Simulation summary

H_i in a-Ga-Zn-O (Ga:Zn = 2:1), average of all samples | DD-PBE0 + transition-state theory with r²SCAN prefactors (remark: a learned potential made the glass; the activation energy is too high, to judge by measurements) | trap-limited defect diffusivity at 100 °C as log10(D in cm²/s), EF at the CBM, trapping in charge state -1 -30.3
molybdenite (moly disulfide) (P63/mmc, #194), V_S–N_S pair, 2H polytype, at the measured lattice, charge -1, C3v symmetry, local vibrational mode: the 2nd highest of 2 | DFT-PBEsol (remark: may lie within the host's longitudinal optical band) | ν_harm 478 1/cm
first transition state for Si–O bond cleavage in Si(OH)3-OSi(OH)3 (SiO2 cluster model) by H3PO4 in water, no further explicit waters, etchant at 1 mol/L, associative path; at this point: Si-O forms and H transfer | ωB97M-V/SMD//B3LYP-D4 | Wiberg bond order (WBO) of the silicon–oxygen bond to the leaving group 0.49 | partial charge on the central Si from IAO population analysis 1.89 e | IAO-derived partial atomic charge on the O being displaced -0.88 e | Wiberg bond index (WBI) for the incipient Si–O bond 0.46
extra In atom at an interstitial site near the amorphous Al2O3/amorphous InGaZn4O7 interface, 4.5 Å into the amorphous Al2O3 from interface 2, bonded to 6 O at charge +3, bonded to 1 Al + 1 O at charge +1 | DFT-r2SCAN (remark: one site in one model; one charge is only metastable; the same calculation in HSE06 missed its lab check) | defect level (+3/+2) above EV of a-InGaZn4O7 2.75 eV | defect level (+3/+1) above EV of a-InGaZn4O7 2.25 eV | defect level (+2/+1) above EV of a-InGaZn4O7 1.75 eV